Calculated properties

- P4mm PbTiO3(001) slab between two SrO-terminated SrRuO3(001) electrodes held at the same potential, 17 cation planes thick, ending in TiO2, cubic perovskite SrRuO3 strained to fit the film, abrupt single-domain model, with Hf in place of all the outermost cations at its top interface, at the bottom electrode: LDA on r2SCAN+rVV10 geometries (remark: the same calculation in r2SCAN+rVV10 missed its lab check; sensitive to spin; a band edge is near the Fermi level in r2SCAN+rVV10, so carriers may spill into the film; carriers spilled into the film in r2SCAN+rVV10, so barriers and fields reflect a pinned band edge, not the interface; includes any change in the interface's bonding) electron barrier change ΔΦ_n upon polarization switching (away from the electrode minus toward it) 1.59 eV
- a shorted capacitor of wurtzite Al0.67Sc0.33N (0001) between Re(0001) electrodes, 8 cation planes thick, ordered alloy with zigzag chains of the rarer cation, hcp Re strained to fit the film, abrupt single-domain model: PBEsol on r2SCAN+rVV10 geometries (remark: the same calculation in r2SCAN+rVV10 missed its lab check; includes any change in the interface's bonding) electron barrier change ΔΦ_n upon polarization switching (away from the electrode minus toward it) -0.12 eV
- metal–ferroelectric–metal stack (P4mm BaTiO3 (001) film, RuAl (001) electrodes with Ru termination, short-circuited), 17 cation planes with BaO outermost, RuAl (structure type CsCl) strained to the film's in-plane cell, sharp-interface monodomain model: LDA on r2SCAN+rVV10 geometries (remark: the same calculation in r2SCAN+rVV10 missed its lab check; the electrode is strained by up to 5.9%; carriers spilled into the film in r2SCAN+rVV10, so barriers and fields reflect a pinned band edge, not the interface; includes any change in the interface's bonding) electron barrier change ΔΦ_n upon polarization switching (away from the electrode minus toward it) 0.17 eV
- a shorted capacitor of polar (Pca21) Hf0.5Zr0.5O2 (001) between W(110) electrodes, 8 cation planes thick, ordered alloy, bcc W strained to fit the film, abrupt single-domain model, polarization counted from cubic fluorite, with 1/2 O removed for each outermost cation at its top interface, at the top electrode: LDA on r2SCAN+rVV10 geometries (remark: the same calculation in r2SCAN+rVV10 missed its lab check; includes any change in the interface's bonding) electron barrier change ΔΦ_n upon polarization switching (away from the electrode minus toward it) 0.50 eV